DFT-PBEsol gives orthorhombic InYSe2 (No. 67) a density of states within about 0.4 eV of the Fermi energy of 0.243 states/eV per atom.
DFT-HSE06 predicts that triclinic PdPt3Si4 (No. 2) has a density of states within about 0.4 eV of the Fermi energy of 0.197 states/eV per atom.
DFT-r2SCAN gives trigonal ordered ZrSe1.2Te0.8 (No. 164) (+1% biaxial strain parallel to (0001)) a density of states within about 0.4 eV of the Fermi energy of 0.235 states/eV per atom.
rev-vdW-DF2 gives hexagonal Ni3GeSe2 (No. 194) a density of states within about 0.4 eV of the Fermi energy of 0.724 states/eV per atom.
DFT-PBEsol predicts that orthorhombic Ta5WMo6 (No. 71) has a density of states within about 0.4 eV of the Fermi energy of 0.598 states/eV per atom, a Hill-averaged shear modulus GH of 105.5 GPa, a VRH Young's modulus of 278.5 GPa, a Hill-averaged Poisson ratio of 0.319, a longitudinal sound velocity vl (polycrystalline) of 5.283 km/s and a polycrystalline shear wave velocity of 2.722 km/s.
DFT-r2SCAN gives orthorhombic MgFeIr (No. 74) (uudd state) a density of states within about 0.4 eV of the Fermi energy of 0.755 states/eV per atom and a largest atomic spin magnetic moment of 2.822 μB.
DFT (LDA) gives monoclinic TaPt3Se8 (No. 12) (under an applied pressure of 8 GPa) a density of states within about 0.4 eV of the Fermi energy of 0.359 states/eV per atom.
DFT-PBEsol gives cubic Zr2MnS4 (No. 227) (treated as non-magnetic) a density of states within about 0.4 eV of the Fermi energy of 1.119 states/eV per atom and an energy relative to the FM-initialized state of 1285 meV per Mn atom.
DFT-r2SCAN gives orthorhombic GdPdAl (No. 62) a density of states within about 0.4 eV of the Fermi energy of 0.492 states/eV per atom, a spin polarisation in the vicinity of the Fermi level of 21.25 % and a largest atomic spin magnetic moment of 6.878 μB.
rev-vdW-DF2 gives monoclinic Sn4S2OSe3Te2 (No. 6) (+2.4% biaxial strain parallel to (001)) a density of states within about 0.4 eV of the Fermi energy of 0.292 states/eV per atom, an elastic strain energy of 8.992 meV atom⁻¹ and a mean in-plane stress σ∥ (positive = tensile) of 2.245 GPa.
LAK gives orthorhombic Ni3GeSi2 (No. 25) (applied [001]–[100] shear of +2.25%) a density of states within about 0.4 eV of the Fermi energy of 0.278 states/eV per atom.
DFT-PBEsol gives cubic MnZn3Pt12 (No. 229) a density of states within about 0.4 eV of the Fermi energy of 0.766 states/eV per atom, a spin polarisation in the vicinity of the Fermi level of 10.94 %, a Hill-averaged shear modulus GH of 85.79 GPa, a VRH Young's modulus of 230.6 GPa, an elastic tensor component C11 of 324.3 GPa and an elastic tensor component C12 of 207.8 GPa.
DFT-HSE06 gives Ag3BiSe4 (Pmm2) a density of states within about 0.4 eV of the Fermi energy of 0.533 states/eV per atom.
r2SCAN-L predicts that monoclinic Ca2PtRhSi2 (No. 11) (+1.5% biaxial strain parallel to (001)) has a density of states within about 0.4 eV of the Fermi energy of 0.573 states/eV per atom.
revTPSS predicts that rhombohedral Co3BiO8 (No. 166) (under an applied pressure of 20 GPa) has a density of states within about 0.4 eV of the Fermi energy of 0.636 states/eV per atom, a spin polarisation in the vicinity of the Fermi level of -70.81 % and a largest atomic spin magnetic moment of 0.495 μB.
vdW-DF2 predicts that Ce2PdIn8 (P4/mmm) has a density of states within about 0.4 eV of the Fermi energy of 1.241 states/eV per atom, a spin polarisation in the vicinity of the Fermi level of 42.92 % and a largest atomic spin magnetic moment of 0.714 μB.